First-principles data

| Compound | Case | Method | Remark | Shortest Ta–N bond length [Å] | Maximum bond distance r_max(Ta–N) [Å] | Ta–N bond length to the adsorbate [Å] | Ta–Si bond length to the adsorbate [Å] |
|---|---|---|---|---|---|---|---|
| bare θ-TaN(0001), ending in Ta | surface Ta atom (bonded to 3 N, and to N and Si of the adsorbate; 0.1 Å above the adsorbate-free surface's top heavy atom) beside reacted SiMe2(NMe2)2 (split into C4H12NSi (on Ta) and C2H6N (on Ta)), coverage 1.12 per nm² | r2SCAN+rVV10 | the surface is metastable, as it has a lower form; other products may be lower | 2.26 | 2.30 | 2.29 | 2.74 |